DFT results

We ran DFT-r2SCAN on vacancy-compensated Y-doped Pca2₁ Hf0.5Zr0.5O2, Y on 6.25% of cation sites and vacancies on 1.56% of O sites (clamped to the polar phase's (001) plane at -3% biaxial strain, in its own lowest orientation, one quasi-random Hf15Zr15Y2O63 cell) (remark: not checked against measurements) and found that its shortest edge of the pseudocubic cell is 4.915 Å, its middle edge of the pseudocubic cell is 5.120 Å and its longest edge of the pseudocubic cell is 5.338 Å.

When a surface Mo atom (bonded to 10 Mo, and to Cl of the adsorbate; level with the adsorbate-free surface's top heavy atom; one of 3 alike) beside the adsorbed product of the step SiH2Cl2 → SiH2Cl* + Cl* on adsorbate-free Mo(110) (coverage 0.89 per nm²) is calculated with RPBE ΔSCF on r2SCAN+rVV10 geometries (remark: its lab check passed, but had no case like this; the product may have lower forms), the core-level Mo 3d5/2 binding energy (from the Fermi level, calibrated to one measured line) is 227.74 eV and the core-level Mo 3d5/2 binding-energy shift (relative to the substrate's own line) is -0.16 eV.

We ran binary-encounter-Bethe (BEB) theory on Hartree-Fock orbitals with an ωB97M-V threshold on gaseous MoCl3(OMe) (name: trichloro(methoxo)molybdenum) (remark: not checked against measurements; Hartree-Fock's electronic state may differ from DFT's) and found that its total electron-impact ionization cross section at 10 eV is 0.105 Å², its total electron-impact ionization cross section at 12 eV is 0.287 Å², its total electron-impact ionization cross section at 15 eV is 1.58 Å², its total electron-impact ionization cross section at 20 eV is 5.39 Å², its total electron-impact ionization cross section at 30 eV is 10.9 Å² and its total electron-impact ionization cross section at 50 eV is 15.6 Å².

When the reaction C6H15OSi* + H* → C6H16OSi at a full inhibitor layer of butyl(dimethylamino)dimethylsilane (bound by SiMe2(nBu)(NMe2) + H* → SiC6H15* + C2H7N; 2.5 per nm²) on a-HfO2 with a surface OH coverage of 6.7 per nm² (1.19 nm² cell) is calculated with transition-state theory on rev-vdW-DF2//r2SCAN+rVV10 (remark: r2SCAN+rVV10 missed its lab check on layers' densities and losses; one patch of a glass that a learned potential made; other bonds change too), the Arrhenius activation energy of desorption of the gaseous product (250 °C) is 1.10 eV and the log10 of the rate constant of desorption of the gaseous product in s⁻¹ (250 °C) is 9.7.

We ran DFT-r2SCAN on V_O in a-In-Ga-Zn-O (In:Ga:Zn = 5:1:6) (mean over sites) (remark: a learned potential made the glass; not checked against measurements; the RPA puts such levels lower in energy; leaves out sites that trap nothing, so probably too deep for the whole film; some of its traps are shallow in r2SCAN, and may ionise in a larger cell) and found that its transition level below conduction band (+2/0) is -0.42 eV, its transition level below conduction band (+2/0, after any downhill hop at each charge) is -0.60 eV and its transition level below conduction band (+2/0, with both charges kept at one site) is -0.31 eV.

We ran PBEsol on r2SCAN geometries on Mo substituting for Pt at the unstable stacking fault for 1/6[11-2] slip on (111) in cubic Pt (Fm-3m) (remark: not checked against measurements; the reference site may not be converged) and found that its segregation energy (on the site nearest the fault plane, negative if bound) is -0.039 eV and its segregation energy (on the lowest site near the fault, negative if bound) is -0.043 eV.

When a peroxide defect formed by hole self-trapping (charge state +2) in amorphous In-Ga-Zn-O (In:Ga:Zn = 3:2:1) (on atoms within a few Å of an O site at the top of the valence band, originally bonded to Ga at 2.01 Å, In at 2.12 Å, In at 2.12 Å, Zn at 2.15 Å, Fermi level at the conduction band minimum, against the perfect film) is calculated with DFT-r2SCAN (remark: a learned potential made the glass; not checked against measurements, and a related check on crystals missed; one site in one model; the holes would rather be in the valence band), the formation energy (charge +2) is 3.06 eV.

When atomic H adsorbed on Si-terminated tetragonal MoSi2(112) precovered with 7.3 H per nm² (1.24 nm² cell) is calculated with rev-vdW-DF2, the net Bader charge on the adsorbate is -0.63 e, the work function change on adsorption is -0.01 eV and the highest harmonic wavenumber of the adsorbate is 2047 cm-1.